First-principles data

Q: What does DD-PBE0 on HSE06 geometries give for a complex of a Mn-for-Ga substitution and a Ga monovacancy in wurtzite GaN [P6_3mc, no. 186] (charge -2, spin 3/2, about Cs symmetry, nucleus: Ga with 4 N at 1.94 to 1.95 Å, 3.2 Å from the atom with the most spin, mean of 2 alike, the lower in isotropic coupling's size of 2 such) (remark: may be spin-contaminated; the isotropic part lacks core polarization)?
A: The ⁶⁹Ga isotropic hyperfine coupling is 14.2 MHz and the axial hyperfine coupling constant b of ⁶⁹Ga (with A∥ = a + 2b) is 0.96 MHz.